First-principles data

According to r²SCAN, I substituting for Se (next to 3 Hf) in HfZrSe2Te2 (space group P3m1) (1 in 8) (remark: doubtful) has a DOS near EF (about ±0.4 eV) of 0.217 states/eV per atom.

According to GGA-PBEsol, Al substituting for Sn in delta-AuSn (space group P63/mmc) (6.25% Al) has a DOS near EF (about ±0.4 eV) of 0.308 states/eV per atom.